Calculated properties

r²SCAN+rVV10 run on non-crystalline HfO2 with an areal fluorine density of 6.7 atoms nm⁻², reaction [C4H9S]* + MoO2Cl2 → Cl* + [C4H9S]MoO2Cl at a full inhibitor layer of butanethiol (bound by BuSH + F* → C4H9S* + HF; 4.2 per nm²), 1.19 nm² supercell (remark: not checked against measurements; an unconfirmed saddle; one patch of a glass that a learned potential made; the slab has a lower form) finished: apparent barrier (transition state vs. separated reactants) = -0.68 eV, E_a from the adsorbed state = 0.30 eV